DFT results

CuAuAl2Te4 [I-4, no. 82] | r²SCAN | magnetic moment: 0.0 μB/atom
Ag3SbSe2S2 [Pmn21, no. 31] | r2SCAN+rVV10 | magnetic moment: 0.0 μB/atom
perovskite sodium magnesium hydride | HSE | magnetic moment: 0.0 μB/atom
ThOs2 [Fd-3m, no. 227] | r²SCAN | magnetic moment: 0.0 μB/atom
Sc9Ta3Mo8Ge4Si12 [Pm, no. 6] | r²SCAN | magnetic moment: 0.0 μB/atom
Li6RhH8 [Fm-3m, no. 225] | r²SCAN | magnetic moment: 0.0 μB/atom
fluorite-type radium fluoride | PBE0 | magnetic moment: 0.0 μB/atom
Sc2O [Fd-3m, no. 227] | GGA-PBEsol | magnetic moment: 0.0 μB/atom
Ca2GeSe4 [Pnma, no. 62] | r²SCAN | magnetic moment: 0.0 μB/atom
PbTaO3F [P21/c, no. 14] | r²SCAN | magnetic moment: 0.0 μB/atom
RbNaSn2Sb2 [P3m1, no. 156] | r2SCAN+rVV10 | magnetic moment: 0.0 μB/atom
Cu4Ge3O8 [R-3m] | r²SCAN | magnetic moment: 0.0 μB/atom
Cu2SiSe3 [Imm2] | r2SCAN+rVV10 | magnetic moment: 0.0 μB/atom
Hf3Sn [P63/mmc, no. 194] | r²SCAN | magnetic moment: 0.0 μB/atom
RuBe3 [Pmmn, no. 59] | r²SCAN | magnetic moment: 0.0 μB/atom
SrAuO2 [C2/m, no. 12] | r²SCAN | magnetic moment: 0.0 μB/atom
copper indium telluride [I-42d, no. 122] | r2SCAN+rVV10 | magnetic moment: 0.0 μB/atom
NbTe3I [C2/c, no. 15] | r2SCAN+rVV10 | magnetic moment: 0.0 μB/atom
Mg3B5C [Amm2, no. 38] | r²SCAN | magnetic moment: 0.0 μB/atom
CaBiO2Cl [Pnma] | HSE06+D3 | magnetic moment: 0.0 μB/atom
Mg5Zr2Sb4 [P-4m2, no. 115] | GGA-PBEsol | magnetic moment: 0.0 μB/atom
CuHg2AlTe4 [Pmn21, no. 31] | r²SCAN | magnetic moment: 0.0 μB/atom
Fe2HfGe [Fm-3m] | r2SCAN+rVV10 | magnetic moment: 0.0 μB/atom
CuNi3O4 [C2/m, no. 12] | r2SCAN+U+rVV10 | magnetic moment: 0.0 μB/atom